Calculated properties

Crystal & Space group & System & Method & Remark & Result & experiment \\
\hline
rock-salt germanium telluride & - & - & RPA@r2SCAN & doubtful: it includes the strain energy of another functional's geometry & energy per atom referenced to the R3m structure 48.36 meV per atom & - \\
GaCu₂Sr & #166 & - & r2SCAN & - & calculated E_g 0.00 eV & - \\
B2S3 & Cmc21 & +0.5% uniaxial strain along [100] & r2SCAN & - & unit cell dimension a 9.630 Å; b 5.666 Å; c 5.285 Å; crystal density 2.713 g/cm^3; ⟨d_NN⟩ 1.899 Å; shortest B–neighbor distance in the first coordination shell 1.870 Å & unstrained B2S3 (monoclinic, P21/c): density 1.93 g/cm³ \\
Fe2CrCSn & P4/mmm & - & r2SCAN & - & density of states N(E) averaged over approximately E_F ± 0.2 eV 0.645 states/eV per atom; spin polarisation near the Fermi level -23.87 %; largest on-site spin moment 2.217 μ_B & - \\
Au₂MgSiSe₄ & #31 & - & PBEsol & - & ΔE_f -0.40 eV atom⁻¹ & - \\
HgNaCsF₆ & #149 & - & r2SCAN & doubtful: two programs disagree under PBEsol & lowest zone-center optical phonon frequency (negative if imaginary) -118.8 cm⁻¹ & - \\
cinnabar-type cadmium telluride & #152 & - & HSE06 & - & calculated E_g^dir 0.949 eV & CdTe (sphalerite, F-43m): band gap 1.5 eV (at Γ) \\
Ti₃La₄O₁₂ & #148 & (0001)-plane biaxial strain: +2.25% & r2SCAN & - & lowest zone-center optical phonon frequency (negative if imaginary) 66.22 cm⁻¹; mean electronic dielectric constant ε_∞ 5.492; n_∞ (orientational average) 2.343; Δn (n_e − n_o) -0.181 & - \\
Cs₂PoI₆ & #87 & - & vdW-DF & - & m_e* 0.41 m₀ & - \\
Na₂GeBr₄ & #65 & at the lattice parameters of Na₂SnBr₄ & r2SCAN & - & ⟨d_NN⟩ 2.892 Å; mean distance d_avg of the 6 nearest atoms from the Ge site 2.857 Å & - \\
SnV₃N & #221 & - & PBEsol & - & bulk elastic modulus 218 GPa & - \\
Cd4Zn3Se7 & R3m & on the lattice of Cd4Zn3S7 & r2SCAN & - & ⟨d_NN⟩ 2.427 Å; mean distance d_avg of the 4 nearest atoms from the Se site 2.460 Å & - \\
LiTeF₆ & #225 & at the lattice parameters of AgTeF₆ & r2SCAN+D3(BJ) & - & density of states N(E) averaged over approximately E_F ± 0.2 eV 0.526 states/eV per atom & - \\
Zn₄Hg₂S₃Se₃ & #156 & - & PET-OMAD-S (machine-learned potential) & - & cell volume per atom 22.7 Å3/atom & - \\
tetragonal scheelite bismuth vanadate & - & (001)-plane biaxial strain: +2% & SG4 & - & strain energy per atom 6.238 meV per atom; average in-plane stress (tensile positive) 4.072 GPa & - \\
MoNb2W3 & P4/mmm & - & HSE06 & without LO-TO splitting & maximum zone-center phonon frequency (no LO-TO splitting) 273 cm⁻¹ & - \\
VLuYAsO₈ & #119 & - & mBEEF & - & harmonic mean of the directional hole effective masses 4.341 m₀; E_mix (ref. Y₂VAsO₈ and Lu₂VAsO₈, both I4̄m2) 6.927 meV per atom & - \\
CaSrCs₂As₂ & #115 & - & r2SCAN & - & highest Gamma-point phonon wavenumber of the calculated cell 202.6 cm⁻¹ & - \\
HfCrAs₂ & #164 & (0001)-plane biaxial strain: -1% & r2SCAN+SOC & - & net spin moment 0.00 μB/atom & - \\
Mn₃HgSTe₃ & #38 & at the lattice parameters of HgZn₃STe₃ & AM05 & - & net spin moment 1.81 μB/atom & - \\
AlNiTa & #187 & - & WC & - & calculated E_g 0.00 eV & - \\
Cd₃MgTe₄ & #25 & - & AM05 & - & ΔE_f -0.45 eV atom⁻¹ & - \\
Zn₃Mg₃S₂Te₂Se₂ & #8 & - & r2SCAN+D3(BJ)+SOC & - & cell volume per atom 24.9 Å3/atom & - \\
GaCuRhTi & #216 & - & r2SCAN & - & ΔE_f -0.56 eV atom⁻¹ & - \\